Q: What does PBE0 give for Sr(N3)F in #187?
A: The calculated band gap is 6.1 eV.

Task: estimate the r2SCAN+U result for K3NaNi2O4 in C2/m.
Answer: calculated band gap 2.5 eV

Task: estimate the HSEsol result for CsLuHgTe3 in #63.
Answer: calculated band gap 1.6 eV

Task: estimate the DD-RSH-CAM with spin-orbit coupling result for HgAsP in #160.
Answer: calculated band gap 0.8 eV